HSE06 on r²SCAN+rVV10 geometries gives polar orthorhombic (Pca21) HfO2 with Y on 12.5% of the cation sites and compensating vacancies on 3.12% of the O sites ((111)-oriented film at +2% biaxial strain, single Hf28Y4O62 special quasirandom structure) (remark: not checked against measurements) a calculated E_g (counting any defect levels) of 5.40 eV. GGA-PBEsol predicts that planar-constrained hexagonal h-Al0.75Sc0.25N with 8.33% of the cations replaced by Ga (unstressed, disorder represented by a single Al32Sc12Ga4N48 quasirandom cell) (remark: the same calculation in HSE06 missed its lab check) has a calculated E_g (counting any defect levels) of 1.87 eV.